Formula	Symmetry	System	Functional	Calculated min. direct gap [eV]	expt.
β-BeO	-	uniaxial strain ε = -0.5% along [001]	r²SCAN0	10.41	unstrained BeO (P63mc): band gap = 10.6 eV
trigonal ordered CdS0.625Te0.375	No. 156	-	DFT-r2SCAN	0.256	-
rhombohedral ordered Ge0.5Si0.5C	No. 160	+1% [0001] uniaxial strain, lateral dimensions fixed	B3LYP	3.599	-
In5NP3As	Imm2	-3% uniaxial strain along [100], other dimensions held	DFT-HSE06	0.465	-